Computed values

Cu1 La2 Pd1 in Amm2, #38 by HSE06 (remark: doubtful: it includes the strain energy of another functional's geometry) → enthalpy of formation -0.56 eV atom⁻¹
ordered InP$_{0.8}$Sb$_{0.2}$ in Imm2, #44 by HISS+SOC → volume per atom 26.8 Å³/atom
Al1 As3 Ga4 P2 in R3m, #160, +1.5% (0001) biaxial strain by HSE06 → cell length a 4.016 Å, c lattice constant 48.16 Å, ρ 4.388 g/cc, mean NN distance 2.419 Å, minimum distance from P to its nearest neighbors 2.370 Å, longest P–X distance (X = first-shell neighbor) 2.431 Å
Ca1 Cd4 Se4 Te1 in Cm, #8 by r²SCAN → enthalpy of formation -0.92 eV atom⁻¹
Mg2TeSe in P4/mmm by r2SCAN-L → volume per atom 23.2 Å³/atom
gamma-TiCu, +1.5% (110) biaxial strain by PBEsol → lowest optical-branch frequency at the BZ center (negative for an imaginary mode) 168.8 1/cm
In1 O4 Rh1 Zn1 in Imma, #74 by HSE06 → max. Γ phonon freq. (computed cell) 636.5 1/cm
Ag1 Ga2 Rh3 in P2/m, #10 by r²SCAN → lowest optical-branch frequency at the BZ center (negative for an imaginary mode) 46.26 1/cm
Sr2CuGe in Amm2 by PBEsol → calculated band gap 0.00 eV
tetragonal strontium hafnate in I4/mcm, #140 by r2SCAN+D3(BJ)-ATM → volume per atom 13.6 Å³/atom
Al1 B1 N1 P1 in Pmm2, #25 by r²SCAN → N(E) within ~0.2 eV of E$_F$ 0.152 states/eV per atom, ⟨v$_F$⟩ 8.865 10⁵ m/s, directionally averaged bare plasma frequency 5.643 eV, product of resistivity and electron mean free path, averaged over directions 15.26 10⁻¹⁶ Ω m²
Ba2 F1 N1 in R-3m, #166 by HSE06 → calculated smallest direct gap 1.910 eV
Ca2Ga4SO7 in R3m by r2SCAN+D3(BJ)-ATM (remark: without LO-TO splitting) → highest Γ-point phonon frequency 698 1/cm
Ca2Ta2O7 in Fd-3m, -1.5% uniaxial strain along [111] by r2SCAN+SOC → calculated band gap 2.72 eV
Ca1 O3 S1 Sr3 in Amm2, #38 by MACE-MPA-0+D3(BJ) (machine-learned potential) → enthalpy of formation -2.76 eV atom⁻¹
Ge1 S2 Se2 Si1 in C2, #5 by LAK → calculated band gap 2.35 eV